Computed values

According to DFT-HSE06, the Mn-As pair (Mn_Ga–As_N) in α-gallium mononitride (charge +1, spin 3/2, about Cs symmetry, nucleus: Mn with 3 N at 1.89 to 1.90 Å and 1 As at 2.28 Å, part of the defect and with the most spin) (remark: transition-metal guests' couplings missed their lab check; the orbital term is left out, and may be large) has an isotropic ⁵⁵Mn HFC a_iso of -65.9 MHz and an axial hyperfine constant b(⁵⁵Mn) (A∥ = A_iso + 2b) of -7.36 MHz.